Compound; Symmetry; Case; Functional; Remark; Result
In3Bi2; P-3m1; -; HSE06; -; calculated energy gap 0.00 eV
AlZn3Pd4; I4/mmm; -; HSE06; -; mean atomic volume 14.2 A^3/atom
Ga3P2As; C222; keeping the In3P2As lattice; HSE06; -; calculated lowest direct band-gap energy E_dir 0.298 eV
ScYSe3; P21/m; -; r2SCAN; -; formation energy per atom -2.04 eV atom⁻¹
Nb3Hf; P4/mmm; -; LDA (VWN); -; calculated energy gap 0.00 eV
InGa2Y3N6; C2/m; -; r2SCAN0; -; calculated lowest direct band-gap energy E_dir 2.465 eV
K4AuCl3; Pm-3m; -; LDA; -; "mean clamped-ion dielectric constant 2.920; directionally averaged long-wavelength refractive index 1.709; optical birefringence (extraordinary minus ordinary) 0.000"
WMoSr2O6; P-1; -; HSE06; doubtful: the cell and its end members may not have kept one structure; energy relative to the composition-weighted average of SrMoO3 and SrWO3 in their C2/m forms -22.89 meV per atom